With LDA, we obtain for the (110) Mo2Co2Ni surface in I4/mmm (film 7.4 angstroms in thickness) a density of states within about 0.2 eV of the Fermi level of 1.498 states/eV per atom, a spin polarisation near the Fermi level of -26.03 % and a largest spin moment on one atom of 0.968 μB.
With PBE, we obtain for the (001) surface of rock-salt TiN in Fm-3m (10.4 Å film) a density of states within about 0.2 eV of the Fermi level of 0.407 states/eV per atom.
With PBEsol, we obtain for the (110) surface of AuGaAl in P4mm (10.8 Å film) a density of states within about 0.2 eV of the Fermi level of 0.311 states/eV per atom.
With optB86b-vdW, we obtain for the (010) surface of Ni2GeSi in P21/m (5.1 Å film) a density of states within about 0.2 eV of the Fermi level of 0.538 states/eV per atom.